DFT results

mTASK run on HgBiOTe (space group Cmme), P = 1.5 GPa finished: density of states within about 0.2 eV of the Fermi energy = 0.568 states/eV per atom